{"formula": "MgAg5Au6", "sg": "Cmmm", "xc": "DFT (r2SCAN)", "states at the Fermi level [per eV per atom]": 0.27}
{"formula": "Rh2Ti4S9", "sg": "P-3c1", "xc": "DFT (r2SCAN)", "states at the Fermi level [per eV per atom]": 0.45}
{"formula": "Co3 N3 Ti4 Zr2", "sg": "C2/c", "xc": "DFT (r2SCAN)", "states at the Fermi level [per eV per atom]": 0.49}
{"formula": "Cu4 Zn4 Zr3", "sg": "Immm", "xc": "DFT (r2SCAN)", "states at the Fermi level [per eV per atom]": 0.57}
{"formula": "Ba5 In4 Mg4", "sg": "I4/m", "xc": "DFT (r2SCAN)", "states at the Fermi level [per eV per atom]": 0.75}
{"formula": "B2 Mn5 Si1 W2", "sg": "P4/mbm", "xc": "DFT (r2SCAN)", "states at the Fermi level [per eV per atom]": 0.50}
{"formula": "Au5 Cr1 Pd6", "sg": "Immm", "xc": "DFT (r2SCAN)", "states at the Fermi level [per eV per atom]": 0.68}
{"formula": "C2 P1 Sb1 Zr4", "sg": "P-6m2", "xc": "DFT (r2SCAN)", "states at the Fermi level [per eV per atom]": 0.54}
{"formula": "Bi1 Nb6 Sn1", "sg": "Pm-3", "xc": "DFT (r2SCAN)", "states at the Fermi level [per eV per atom]": 1.15}
{"formula": "Mo3 Na1 S3", "sg": "P63/m", "xc": "DFT (r2SCAN)", "states at the Fermi level [per eV per atom]": 0.008}
{"formula": "Y2Ir2Sn", "sg": "Immm", "xc": "DFT (r2SCAN)", "states at the Fermi level [per eV per atom]": 0.58}
{"formula": "La6 O12 Sb1", "sg": "R-3", "xc": "DFT (r2SCAN)", "states at the Fermi level [per eV per atom]": 0.58}
{"formula": "Nb2Ru5SnB2", "sg": "P4/mbm", "xc": "DFT (r2SCAN)", "states at the Fermi level [per eV per atom]": 0.32}
{"formula": "Ni3 Ta4 Te16", "sg": "C2/m", "xc": "r²SCAN+rVV10", "states at the Fermi level [per eV per atom]": 0.22}
{"formula": "Ti6PtGa", "sg": "Pm-3", "xc": "DFT (r2SCAN)", "states at the Fermi level [per eV per atom]": 1.07}
{"formula": "Ag6 O8 Se1 Si1", "sg": "I41/amd", "xc": "DFT (r2SCAN)", "states at the Fermi level [per eV per atom]": 0.018}
{"formula": "Ba1 Bi1 Pt1 Sb1", "sg": "Cmcm", "xc": "r²SCAN+rVV10", "states at the Fermi level [per eV per atom]": 0.30}
{"formula": "Mg6 Ni6 Y1", "sg": "Immm", "xc": "DFT (r2SCAN)", "states at the Fermi level [per eV per atom]": 0.49}
{"formula": "Au2 Sr1", "sg": "I41/amd", "xc": "DFT (r2SCAN)", "states at the Fermi level [per eV per atom]": 0.34}
{"formula": "Ta4ZnSiC2", "sg": "P-6m2", "xc": "DFT (r2SCAN)", "states at the Fermi level [per eV per atom]": 0.34}
{"formula": "P3 V4", "sg": "C2/m", "xc": "DFT (r2SCAN)", "states at the Fermi level [per eV per atom]": 0.53}
{"formula": "Al2 Ba1 Zn9", "sg": "I41/amd", "xc": "DFT (r2SCAN)", "states at the Fermi level [per eV per atom]": 0.29}
{"formula": "Sb1 Sc2 Si1", "sg": "Cmcm", "xc": "DFT (r2SCAN)", "states at the Fermi level [per eV per atom]": 0.30}
{"formula": "Cu5 Ga5 Y2", "sg": "Pmmm", "xc": "DFT (r2SCAN)", "states at the Fermi level [per eV per atom]": 0.39}